Computed values

| crystal | space group | functional | nearest neighbours (Au–Se) [Å] | nearest neighbours (In–Se) [Å] | nearest neighbours (Sn–Se) [Å] |
|---|---|---|---|---|---|
| AuInSnSe3 | Cmcm | r2SCAN+rVV10 | 2.47 | 2.74 | 2.79 |